{"compound": "cadmium tellurate", "space_group": "P2/c", "method": "r2SCAN", "O 2p orbital occupancy per atom": 5.1, "occupied O 2p band center relative to the valence band maximum [eV]": -2.62}
{"compound": "TlZrTaO6", "space_group": "P42nm", "method": "r2SCAN", "Tl 6s orbital occupancy per atom": 0.7, "occupied Tl 6s band center relative to the valence band maximum [eV]": -5.76, "Tl 6p orbital occupancy per atom": 0.7, "occupied Tl 6p band center relative to the valence band maximum [eV]": -3.48, "Zr 4d orbital occupancy per atom": 1.7, "occupied Zr 4d band center relative to the valence band maximum [eV]": -3.30}
{"compound": "Ba3Bi2O6", "space_group": "I4/mmm", "method": "r2SCAN", "Ba 5p orbital occupancy per atom": 5.9, "occupied Ba 5p band center relative to the valence band maximum [eV]": -13.74, "Bi 6s orbital occupancy per atom": 1.6, "occupied Bi 6s band center relative to the valence band maximum [eV]": -9.74, "Bi 6p orbital occupancy per atom": 1.5, "occupied Bi 6p band center relative to the valence band maximum [eV]": -5.15}
{"compound": "Sc4CS", "space_group": "C2/m", "method": "r2SCAN", "Sc 3d orbital occupancy per atom": 1.8, "centroid of the occupied Sc 3d PDOS (EF = 0) [eV]": -1.92, "C 2p orbital occupancy per atom": 3.5, "centroid of the occupied C 2p PDOS (EF = 0) [eV]": -2.55, "S 3p orbital occupancy per atom": 4.7, "centroid of the occupied S 3p PDOS (EF = 0) [eV]": -5.29}
{"compound": "Nb3Au2", "space_group": "I4/mmm", "method": "r2SCAN", "Nb 4d orbital occupancy per atom": 4.3, "centroid of the occupied Nb 4d PDOS (EF = 0) [eV]": -2.04, "Au 5d orbital occupancy per atom": 9.5, "centroid of the occupied Au 5d PDOS (EF = 0) [eV]": -5.36}
{"compound": "PbCu2SiS4", "space_group": "P3221", "method": "r2SCAN", "Pb 6s orbital occupancy per atom": 2.0, "occupied Pb 6s band center relative to the valence band maximum [eV]": -7.94, "Pb 6p orbital occupancy per atom": 1.4, "Cu 3d orbital occupancy per atom": 9.8, "occupied Cu 3d band center relative to the valence band maximum [eV]": -1.73, "Si 3p orbital occupancy per atom": 2.2}
{"compound": "Tl2CrBr4", "space_group": "I4/mmm", "method": "r2SCAN+U+rVV10", "Tl 6s orbital occupancy per atom": 2.0, "centroid of the occupied Tl 6s PDOS (EF = 0) [eV]": -5.60, "Tl 6p orbital occupancy per atom": 0.8, "Cr 3d orbital occupancy per atom": 4.7, "centroid of the occupied Cr 3d PDOS (EF = 0) [eV]": -2.74, "Br 4p orbital occupancy per atom": 5.4}
{"compound": "PtAl8", "space_group": "I4/mmm", "method": "r2SCAN", "Pt 5d orbital occupancy per atom": 9.0, "centroid of the occupied Pt 5d PDOS (EF = 0) [eV]": -4.51, "Al 3p orbital occupancy per atom": 2.1, "centroid of the occupied Al 3p PDOS (EF = 0) [eV]": -4.63}